First-principles data

Crystal  Symmetry  Case  observed  Method  Remark  Result
potassium fluoride  -  (001) film, thickness ≈ 14 Å, Rb substituted for the outermost K  -  PBE  -  ionization potential 5.41 eV
ordered GaAl0.5In0.5O3  R3  -  -  PBEsol  -  energy of formation -2.12 eV per atom
Na4ClF3  Pm-3m  -  -  PBE  -  density 2.381 g/cm³; mean distance to the nearest neighbour 2.524 Å; lattice constant a 5.048 Å; mean distance from F to its 6 nearest neighbours 2.524 Å; mean distance from Cl to its 6 nearest neighbours 2.524 Å
ZrWTi2C4  R-3m  (11-20) face, film thickness 4.7 Å  -  r2SCAN+rVV10  -  work function 4.00 eV
nickel trialuminide  C2/m  -  NiAl3 (Pnma): density 4 g/cm³  PBEsol  -  lattice constant a 8.856 Å; lattice constant b 2.797 Å; lattice constant c 4.599 Å; density 4.164 g/cm³; mean distance to the nearest neighbour 2.564 Å; β of the conventional cell 102.2 °
Ta2Nb2CN3  P3m1  -  -  PBE  -  lattice constant a 2.980 Å; lattice constant c 11.53 Å; density 11.27 g/cm³; mean distance to the nearest neighbour 2.228 Å; shortest distance between two atoms 2.217 Å
PdNi2  C2/c  (001) surface, 4.2 Å film  -  vdW-DF  doubtful: it includes the strain energy of another functional's geometry  surface energy 1.47 J/m²
Ge5C3  P-43m  -  -  GFN1-xTB (tight binding)  -  shear modulus (Hill average) 69.04 GPa; Young's modulus (Hill average) 173.9 GPa; highest zone-centre vibration of the computed cell 513.4 cm⁻¹; energy of mixing from C and Ge in the Fd-3m structure 1015 meV/atom; Poisson's ratio (Hill average) 0.260; Vickers hardness (empirical estimate) 10.43 GPa